Calculated properties

| Crystal | Space group | System | Functional | Remark | Result |
|---|---|---|---|---|---|
| OH-functionalized amorphous SiO2 at 4.1 OH/nm² | - | etch step (*O)3SiF + MeOH(g) → (*O)2SiF(OCH3) + *OH (MeOH breaking the Si-O back bond), central Si with r(Si–F) = 1.58 Å and r(Si–O) = 1.60, 1.61, 1.63 Å before reaction, scissile bond 1.63 Å, A_cell = 1.45 nm² | r2SCAN+rVV10 | one patch of a glass that a learned potential made; one site of one small amorphous model; the reference surface relaxed to a lower form; the surface is metastable, as it has a lower form | change in the cell's outward dipole (with the products adsorbed, from the surface before the step) 0.19 e Å |
| ZnInGaO4 | R3m | Fe on Ga's site | HSE06 hybrid DFT | less sure for a partly filled d or f shell; the host's gap may be too narrow; this method missed its lab check | transition level above valence band (+1/0) 0.75 eV; transition level below conduction band (+1/0) 2.28 eV |